First-principles data

formula, symmetry, system, method, remark, highest zone-center phonon frequency [cm-1]
orthorhombic NbVW, Imma, -, HSE06, without LO-TO splitting, 399
trigonal Hg4STe3, P3m1, -, Stillinger-Weber (force field), without LO-TO splitting, 315
orthorhombic Ta2V3, Fmmm, -, HSE06, without LO-TO splitting, 271
BeZn3S4, Amm2, -, SevenNet-0 (machine-learned potential), without LO-TO splitting, 492
RbAlPH, P63mc, -3% biaxial strain in the (0001) plane, PBEsol, without LO-TO splitting, 1666
orthorhombic Cs4Cu3Ag, Pmm2, (001) plane strained biaxially by -1%, PBEsol, without LO-TO splitting, 232
rhombohedral H6O2ICl, R3m, "under biaxial strain of -3% in the (0001) plane, other dimensions fixed", PET-MAD-S 1.6+D3(BJ) (machine-learned potential), without LO-TO splitting, 3009
Hg4CdSe4Te, Imm2, on the lattice of Hg4ZnSe4Te, r2SCAN, without LO-TO splitting, 186
wurtzite CdSe, P63mc, -1.5% axial strain in the [11-20] direction, r2SCAN, without LO-TO splitting, 185
W2InGaO8, Imm2, at 6 GPa, PBEsol, without LO-TO splitting, 792
CaLiScIn, F-43m, -, SevenNet-l3i5 (machine-learned potential), without LO-TO splitting, 207
tetragonal Cd2GeSiBi4, I-4, -, PBEsol, without LO-TO splitting, 285